| Compound | Space group | Method | Mean atomic volume [Å^3/atom] |
|---|---|---|---|
| P4As | I4/mmm | MACE-MPA-0 (machine-learned potential) | 18 |
| NaInO | P4/mmm, no. 123 | r2SCAN | 16 |